First-principles data

harmonic phonons in HSE06 (as a correction to r2SCAN's) gives Sr6BiAl(BO3)6 (R-3, no. 148) a 1D u_rms (Sr, 298 K, HSE06) of 0.091 Å and a HSE06 Sr-projected mean phonon frequency of 131 cm-1.